First-principles data

PtHf5Zr6S24 (space group P-31m) | HSE06+D3 | mean atomic volume 21.1 Å^3/atom
rhombohedral Cs2N4O3 (space group R3m) | HSE06 hybrid DFT | calculated smallest valence-to-conduction band separation at the same k-point 4.39 eV | calculated band gap with SOC 4.31 eV
trigonal CrNiSb2 (space group P-3m1), (01-12) surface | r2SCAN meta-GGA | surface energy σ 0.85 J/m2
monoclinic As3Hg2P (space group P21), temperature: 600, carriers: holes, doping: 19 | AMSET, without screening, in r²SCAN with spin-orbit coupling | μ_h (AMSET, 600 K) 28 cm²/(V s) | AMSET-predicted Seebeck coefficient α at n_h = 10¹⁹ cm⁻³ and T = 600 K 446 uV/K
monoclinic C2KN7Na4 (space group C2/m) | r2SCAN meta-GGA | mean atomic volume 13.4 Å^3/atom
AgZnAuSiTe4 (space group I-4) | r²SCAN+rVV10 | mean atomic volume 29.0 Å^3/atom
tetragonal Ga4GeIn4SiTe8 (space group P-4) | r²SCAN+rVV10 | crystallographic density D_x 5.47 g/cm3 | E_hull (compound itself excluded from the hull) 36 meV atom⁻¹ | cohesive energy of the solid 3.21 eV per atom
CdRh2S4 (space group Fd-3m) | r2SCAN meta-GGA | net magnetization 0.00 μB/atom
Ca6La6ScGa6Al6Hf6SbO48 (space group R-3) | HSE06, with a core hole and no reference | average O 1s binding energy (HSE06, core hole) 528.79 eV
α-quartz O2Si | r2SCAN meta-GGA | E_form -3.02 eV per atom [measured: formation enthalpy = -911 kJ/mol, or -3.15 eV/atom (α-quartz, 298 K)]
InMoO3 (space group R3c), temperature: 300 | Boltzmann equation in r²SCAN+U | average phonon linewidth-to-frequency ratio at 300 K from the Boltzmann transport equation with r2SCAN+U 1.23 % | off-diagonal share of the phonon thermal conductivity at 300 K in an r2SCAN+U BTE calculation 1.33 %
InSbSeS2 (space group R3m) | r²SCAN+rVV10 | E_form -0.48 eV per atom
tetragonal AgCdClS (space group P4/mmm) | r²SCANh | E_form -0.69 eV per atom
Zr2NiOsSb2 (space group P-4m2) | r2SCAN meta-GGA | mean atomic volume 20.2 Å^3/atom
tetragonal O2TeY2 (space group I4/mmm) | r2SCAN meta-GGA | calculated smallest valence-to-conduction band separation at the same k-point 2.77 eV
SnONH (space group P21/m), temperature: 300 | r²SCAN+rVV10 | maximum directional lattice thermal conductivity at 300 K from the Boltzmann transport equation with r2SCAN 49.21 W/mK | lattice contribution to the thermal conductivity at 300 K (directional average, single isotope per element, r2SCAN + BTE) 35.75 W/mK | τ_4ph⁻¹/τ_tot⁻¹ for heat-carrying modes (r2SCAN-BTE, T = 300 K) 3.9 % | Λ at κ_cum/κ_L = 0.5 (r2SCAN phonon BTE, 300 K) 117.5 nm | lattice contribution to the thermal conductivity along a at 300 K (Boltzmann transport, r2SCAN functional) 44.45 W/mK | phonon thermal conductivity along b at 300 K from r²SCAN Boltzmann transport calculations 49.21 W/mK